Simulation summary

| formula | symmetry | functional | formation energy [eV/atom] |
|---|---|---|---|
| Ti2CN | R-3m | DFT (PBEsol) | -1.48 |